DFT results

α-cristobalite SiO2(101) with 4.9 single silanols per nm², F atom (in CF2; bonded to C; one of 2 alike) of reacted CF2 (turned into CHF2O (with OH from the slab, on Si)), coverage 0.61 per nm² by r2SCAN+rVV10 (remark: other products may be lower) → bond length F-C 1.37 Å, height above the adsorbate-free surface's top heavy atom 0.9 Å